Computed values

Q: What does r2SCAN meta-GGA give for an O atom (bonded to 1 In, 1 Ga and 1 Zn; to 2 In, 1 Ga and 1 Zn without the defect; 3.02 Å from the defect) at an O vacancy holding one H (charge +1; as H on metal; the missing O was bonded to 1 In and 3 Zn; nearest metals Zn at 1.9 Å, Zn at 2.3 Å, In at 2.6 Å, Zn at 2.9 Å and Ga at 3.2 Å) in amorphous InGaZnO4 (cooled at 270 K/ps) (remark: not checked against measurements; a learned potential made the glass; includes a lasting rearrangement of the glass; without the cell's charged background, about 0.2 eV higher per unit of positive charge; with the core hole its sign may differ)?
A: The initial-state O 1s binding-energy shift (relative to its element's mean in the defect-free film) is -0.04 eV and the initial-state O 1s binding-energy shift (relative to the same atom without the defect) is -0.19 eV.